{"compound": "In2GaAl2Sb5", "space_group": "R3m, #160", "method": "PBEsol", "shear modulus (Hill average) [GPa]": 24.66, "Young's modulus (Hill average) [GPa]": 63.17, "elastic constant C11 [GPa]": 84.21, "elastic constant C12 [GPa]": 32.48, "elastic constant C13 [GPa]": 26.71, "elastic constant C33 [GPa]": 92.13}
{"compound": "HfZr3Pt2", "space_group": "P4mm, #99", "method": "PET-OMat-S (machine-learned potential)", "lowest optical phonon at the zone centre (negative if imaginary) [cm⁻¹]": 64.09}
{"compound": "AlIn3Se4", "space_group": "Pm-3m, #221", "method": "SOGGA", "density of states within about 0.4 eV of the Fermi level [states/eV per atom]": 0.461, "highest zone-centre vibration of the computed cell [cm⁻¹]": 159.0}
{"compound": "CrTiSi2C4", "space_group": "P3m1, #156", "method": "PBEsol", "elastic constant C13 [GPa]": 121.7, "elastic constant C33 [GPa]": 339.6, "elastic constant C44 [GPa]": 21.88, "largest spin moment on one atom [μB]": 1.429, "Poisson's ratio (Hill average)": 0.366}